Simulation summary

PBEsol + defect scattering theory run on cubic rhodium aluminide (Pm-3m), Co_{Al} center (remark: not checked against measurements; may not be converged with the cell's size; the functionals differ widely) finished: specific residual resistivity (dilute limit) = 14.6 μΩ cm per at.%
PBEsol run on anatase-type TiO2 with Ti-site co-doping by 2 Al and 2 Sb per 8 formula units, most stable of the configurations tested, unstressed C2/m structure, axes as in ideal anatase with a ≤ b, single-domain constant-strain values at 0 K (remark: the same calculation in r2SCAN+rVV10 missed its lab check) finished: orientationally averaged static dielectric constant = 23.9, ε_a(0) = 24.6, static dielectric constant along b = 33.4, static permittivity ε_c = 13.7
PBE0-D3(BJ)/SMD//B3LYP-D4 run on oxidation of the Si–Ge bond in Si(OSiH3)3-GeH3 (a cluster model of native-oxide-covered SiGe) by aqueous H2O2, reactants plus 3 explicit H2O, etchant conc. 1 M, multistep oxidative route (remark: this method missed its lab check; ωB97M-V's barriers for Ge and SiGe are far above those from measured etch rates) finished: free energy of activation ΔG_act (25 °C, max. rise from reactants or any prior minimum) = 104.9 kJ/mol, log10 of the pseudo-first-order Eyring rate constant per bond in s⁻¹ at 25 °C and 1 mol/L etchant = -5.6
HISS run on fluorine substituting for oxygen in amorphous indium gallium zinc oxide (In:Ga:Zn = 10:1:1), O site whose first shell was In at 2.09, 2.15, 2.26 and 2.42 Å, electron chemical potential at the CBM, atomic chemical potentials set by ½F2 and ½O2 (remark: a learned potential made the glass; not checked against measurements; one site in one model) finished: formation energy of the defect in the +1 charge state = -1.09 eV, formation energy of the defect in the -1 charge state = 1.20 eV
HSE06 run on rhombohedral aluminum fluoride, W_{Al} center finished: shortest W–F bond length, q = +3 = 1.82 angstrom, off-center displacement of W (charge state +3) = 0.00 angstrom, shortest W–F bond length, q = +2 = 1.86 angstrom, off-center displacement of W (charge state +2) = 0.00 angstrom, shortest W–F bond length, q = +1 = 1.94 angstrom, off-center displacement of W (charge state +1) = 0.00 angstrom
r2SCAN run on chlorine substituting for oxygen in amorphous indium gallium zinc oxide (In:Ga:Zn = 1:3:2), O site coordinated by two Ga (1.84, 2.01 Å) and two Zn (1.98, 2.16 Å) in the pristine host (remark: a learned potential made the glass; not checked against measurements; one site in one model; a lower form of another sort isn't counted) finished: reaction energy E_r for occupying the vacant O site from ½Cl2 (charge state going from 0 to +1, electron chemical potential at the CBM, negative if downhill) = -1.15 eV, reaction energy E_r for occupying the vacant O site from ½Cl2 (charge state going from +2 to +1, electron chemical potential at the CBM, negative if downhill) = -0.88 eV
PBE0-D3(BJ)//ωB97X-D3(BJ) run on gas-phase dissociative ionization e⁻ + AlCl(NHtBu) → AlCl + NHtBu⁺ (rearranged) + 2 e⁻ (remark: not checked against measurements) finished: thermochemical threshold at 0 K = 7.22 eV
RPBE on rescaled r2SCAN geometries run on hexagonal tungsten carbide (P-6m2), suspended 0.83 nm diameter [10-10]-oriented nanowire, 26 atoms/cell, cell formula W13C13 (remark: this method missed its lab check on elements' work functions) finished: work function = 4.27 eV
ωB97M-V//ωB97X-D3(BJ) run on the gas-phase dissociative ionization e⁻ + WF(NH2) → WF + NH2⁺ + 2 e⁻ (remark: not checked against measurements; a ground state's spin is unsure) finished: thermochemical threshold at 0 K = 15.75 eV
r2SCAN run on InGaZnO4 in a low-density amorphous state at 5.24 g/cm³, 96 O atoms, defect-free quenched configuration #4 (remark: not checked against measurements; a learned potential made the glass) finished: average initial-state chemical shift in O 1s binding energy for the 15 atoms coordinated to 2 Ga and 1 Zn, with respect to the mean over all oxygen atoms = 0.04 eV, average initial-state chemical shift in O 1s binding energy for the 3 atoms coordinated to 1 Ga and 2 Zn, with respect to the mean over all oxygen atoms = -0.10 eV, average initial-state chemical shift in O 1s binding energy for the 3 atoms coordinated to 1 Ga and 3 Zn, with respect to the mean over all oxygen atoms = 0.20 eV, average initial-state chemical shift in O 1s binding energy for the 16 atoms coordinated to 2 In and 1 Ga, with respect to the mean over all oxygen atoms = -0.14 eV, mean initial-state ΔE_B(O 1s) of the 5 atoms bonded to 2 In, 1 Ga and 1 Zn (vs. mean of all O) = 0.16 eV, average initial-state chemical shift in O 1s binding energy for the 5 atoms coordinated to 2 In and 1 Zn, with respect to the mean over all oxygen atoms = -0.09 eV
r2SCAN run on amorphous indium gallium zinc oxide with an atomic ratio of In:Ga:Zn = 1:1:4, O atom (bonded to 4 Zn at 1.89 to 2.08 Å), defect-free quenched configuration #2 (remark: such values missed their lab check; a learned potential made the glass) finished: ¹⁷O QCC (C_Q) = -1.00 MHz, EFG asymmetry parameter η = 0.82
ωB97M-V//ωB97X-D3(BJ) run on formation of the GeHFCl⁺/Cl⁻ ion pair in electron collisions with free GeHFCl2 molecules (remark: not checked against measurements) finished: thermochemical threshold at 0 K = 8.93 eV
r2SCAN + a Boltzmann size-effect model run on rutile-type iridium oxide, J ⟂ [100] within the (001) surface plane, single crystal, Fuchs-Sondheimer-type diffuse surfaces with p = 0 (remark: not checked against measurements; its bulk resistivity comes from a calculation that missed its lab check) finished: square-wire resistivity at 295 K and 5 nm linewidth = 25.9 micro-ohm cm, square-wire resistivity at 295 K and 10 nm linewidth = 16.8 micro-ohm cm, square-wire resistivity at 295 K and 20 nm linewidth = 11.9 micro-ohm cm
transition-state theory on r2SCAN+rVV10 (no better than guessing on published processes) run on clean ruthenium (0001) versus OH-terminated amorphous SiO2 (4.1 OH/nm²), initial uptake of pentakis(dimethylamido)tantalum after the inhibitor aniline (100 Pa; a layer with a one-molecule gap in each cell wherever it stays), precursor partial pressure 10 Pa (remark: this method missed its lab check on sticking probabilities; first steps on ideal surfaces, not a film's selectivity; one patch of a glass that a learned potential made; the slab has a lower form; this approach missed its lab check on selectivity; uptake on Ru(0001) may be too high) finished: log10 of the Ru(0001)/SiO2 uptake rate ratio at 150 °C = 0.0, log10 of the Ru(0001)/SiO2 uptake rate ratio at 250 °C = -0.4, log10 of the Ru(0001)/SiO2 uptake rate ratio at 350 °C = -1.7
harmonic transition-state theory on rev-vdW-DF2 run on loss of one H atom from adsorbed CH2 to the surface, forming CH* and H*, on Al-terminated Al3Ta(110) (remark: this method missed its lab check on barriers) finished: lg(k_fwd/s⁻¹) at 200 °C = 4.9, lg(k_fwd/s⁻¹) at 300 °C = 6.4, lg(k_fwd/s⁻¹) at 400 °C = 7.4, log10 of the reverse reaction rate per site in s⁻¹ at unit coverages and 300 °C = 11.0
r2SCAN run on triclinic ordered Hf0.5Zr0.5O2 (P-1), N_{O} center, ordered alloy, Wyckoff position 2i with 1 Hf, 2 Zr and 1 O neighbors at an average distance of 2.20 Å finished: number of singly occupied orbitals in the +5 charge state = 0.0, number of singly occupied orbitals in the +4 charge state = 1, number of singly occupied orbitals in the +2 charge state = 1, number of singly occupied orbitals in the 0 charge state = 1, number of singly occupied orbitals in the -1 charge state = 0.0, N local moment for q = +4 (PAW sphere) = 0.51 Bohr magnetons
HSE06 on r2SCAN geometries run on indium zinc oxide (amorphous, 1 In per 3 Zn), Zn atom (bonded to 4 O; to 5 O without the defect; 2.65 Å from the defect) at an O vacancy holding one H (charge -1; as H on metal; the missing O was bonded to 1 In and 3 Zn; nearest metals Zn at 1.5 Å, Zn at 1.7 Å, Zn at 1.8 Å, Zn at 2.6 Å and Zn at 2.9 Å) (remark: such values missed their lab check; a learned potential made the glass; metals trap two of the electrons, and in HSE06 such forms are almost never as stable as charge +1) finished: nuclear quadrupole coupling constant C_Q of ⁶⁷Zn = 19.9 MHz
r2SCAN on HSE06 geometries run on silicon, Zn_{Si}–Ge_{Si} complex, charge -1, spin 1/2, about Cs symmetry, nucleus: Si with 4 Si at 2.35 to 2.36 Å, 3.81 Å from the atom with the most spin (remark: sensitive to the k-mesh; the isotropic part lacks core polarization) finished: Fermi-contact hyperfine coupling a for silicon-29 = -18.2 MHz, anisotropic ²⁹Si hyperfine constant b (A∥ = a + 2b) = -4.47 MHz
r2SCAN molecular dynamics run on graphite(0001) surface, one impact of a neutral 5 eV Ar atom, incident angle 45° (0° = normal), undeflected path 1.90 Å from one C and 0.92 Å from a second, both in the topmost layer, sample at 0 K, frame with the highest force on the projectile (remark: one trajectory, not a mean) finished: net force on the projectile = 5.1 eV/Å, projectile distance to the closest carbon atom = 2.34 angstrom, depth of the impinging particle referenced to the topmost atom of the host (positive downwards) = -2.08 angstrom
RPBE//rev-vdW-DF2 run on reaction 3 MoO2Br2(g) + 5 Si2Cl6(g) + 15 H2(g) → Mo3Si(s) + 3 SiBr2(g) + 6 SiO(g) + 30 HCl(g) (remark: this method missed its lab check, putting depositions too far uphill) finished: electronic energy change of the reaction, ΔE = 29.18 eV, free energy of reaction, ΔG_r, at 200 °C and a partial pressure of 1 bar for each gas = 16.78 eV, free energy of reaction, ΔG_r, at 300 °C and a partial pressure of 1 bar for each gas = 14.30 eV, free energy of reaction, ΔG_r, at 400 °C and a partial pressure of 1 bar for each gas = 11.85 eV
HSE06 run on Ga vacancy near the interface of Al2O3 on GaN(0001), 6.1 Å into GaN from interface 1, Ga-polarity (0001) face of GaN touching Al2O3, 4 bonds to N (remark: one site in one model; not converged with the cell's size; this method missed its lab check; includes rebonding) finished: vertical trap level above E_V of GaN, charge state -2 → -3 = 2.92 eV, Franck-Condon shift in the final state of the -2 → -3 charge transition = 0.89 eV, vertical trap level above E_V of GaN, charge state -3 → -2 = 1.47 eV, Franck-Condon shift in the final state of the -3 → -2 charge transition = 0.57 eV, mass-weighted displacement ΔQ between charge states -2 and -3 = 6.3 amu^½ Å
transition-state theory on rev-vdW-DF2//r2SCAN+rVV10 run on clean tungsten (110) surface, reaction HfCp(NMe2)3 → C11H22HfN3* + H* (by C-H scission; HfCp(NMe2)3 = (cyclopentadienyl)tris(dimethylamido)hafnium) at a full inhibitor layer of pyridine (bound by pyridine → C5H4N* + ½ H2; 4.7 per nm²), less one molecule per cell,, A = 1.48 nm², P = 10 Pa (remark: not checked against measurements; a product has no bond to the surface, and might desorb; the inhibitors move aside, over an unknown barrier; with estimated vibrations) finished: log10 of the backward rate constant (s⁻¹) at 250 °C = 6.1
r2SCAN run on cubic copper (Fm-3m), substitutional Ru-Cl pair (both on Cu sites), 108-site supercell, pair separation 4.49 Å, lattice-site separation 4.37 Å, 2 common host neighbors finished: change in relaxation volume upon pair formation = -0.1 Å^3, largest displacement among the host lattice atoms = 0.10 angstrom, net Bader charge of ruthenium = -0.25 e, closest Ru-Cu contact = 2.54 angstrom, off-centre shift of ruthenium relative to its lattice site = 0.01 angstrom, net Bader charge of chlorine = -0.61 e
HISS + one-dimensional multiphonon theory with HSE06 coupling run on monoclinic hafnium oxide, Cu_{Hf} center, total magnetic moment 2 μB for q = -1 and 1 μB for q = -2, metastable configuration at q = -1 (remark: the host also self-traps holes; from an extrapolated curve; near or past the s-wave limit, so it only shows fast capture; such values missed their lab check badly, and real capture can be far faster) finished: direct non-radiative multiphonon capture cross-section for holes at 300 K, defect initially in charge state -2 = 3.3e-14 cm²